- AlGaP2 (space group #160), (0001) plane strained biaxially by -3.6%: GFN1-xTB (tight binding) volume 20.8 Å³/atom